Calculated properties

compound, symmetry, case, functional, calculated band gap [eV]
CsK2Li3Se3O12, Imm2, -, RS-DDH, 8.57
Pt2MnZr, I4/mmm, -, PBEsol+DMFT, 0.00
FeMg3O4, Pm-3m, -, DFT (PBEsol), 0.00
ScIrSn, P-62m, "(10-10) surface, 13.0 Å film", HSE06 hybrid DFT, 0.00
Al2Ga4N3AsP2, R3, -, DFT-LDA, 0.00
W3Te4, -, "(10-11) film, about 14 Å thick, with S for the outermost Te", HSE06 hybrid DFT, 0.00
FeTiSi, Pnma, "(010) face, slab thickness = 5.8 Å", PBEsol+DMFT, 0.00
TaSr2O4, I4/mmm, "(100) face, slab thickness = 4.0 Å", HSE06 hybrid DFT, 0.00
roterbärite (BiPdCuSe3), -, "(010) face, slab thickness = 11.9 Å", HSE06 hybrid DFT, 0.99
BaLu2NiO5, Immm, -, v2-sregTM, 0.91
Zr2Pd3NiAl2, P3m1, "(11-20) surface, 10.5 Å film", HSE06 hybrid DFT, 0.00
In2Sb4Se4Te5, Cm, "sheet, 1L", rVV10, 0.36
PtCaSiGe2, I4mm, "(100) face, slab thickness = 8.7 Å", HSE06 hybrid DFT, 0.00
ZnCo2Ge, P4/mmm, -, v2-sregTM, 0.00
CdMg2Se3, Cc, -, HSE12, 3.17
Zn2Ni6N, Fm-3m, "(111) face, slab thickness = 16.6 Å", HSE06 hybrid DFT, 0.00
In2STe2, Imm2, "(100) face, slab thickness = 6.5 Å", HSE12, 2.58
Zr3RhNi2Ga3, P-62m, "(10-10) surface, 12.0 Å film", HISS, 0.00
AlIn4As3Sb2, Cm, "(010) face, slab thickness = 8.7 Å", HSE06 hybrid DFT, 1.54
InYS2, R3m, -, HISS, 1.80
Ti2NAs, R3m, "(11-20) face, slab thickness = 7.8 Å", HSE06 hybrid DFT, 0.00
Nb2Sn2PtS10, Cm, "sheet, 1L", HISS, 0.41
CsRbHg2, P-1, -, r2SCAN meta-GGA, 0.00
Al2AgNi, Fm-3m, -, DFT (PBEsol), 0.00